Calculations on Tl2MnBrCl5 (space group I4mm) with DFT (LDA) yield a total magnetic moment per atom of 0.33 μ_B/atom.